Simulation summary

RPBE predicts that Zr_Al at the Σ3 (111)[1-10] STGB in CsCl-type IrAl (one impurity atom per 0.62 nm²) (remark: not checked against measurements) has a ΔE_seg for the lowest-energy segregation site, bulk IrAl substitutional reference (negative = attractive) of -2.13 eV.